[BEEF-vdW] Y2MoCo2 in Immm: density of states within about 0.2 eV of the Fermi level = 0.926 states/eV per atom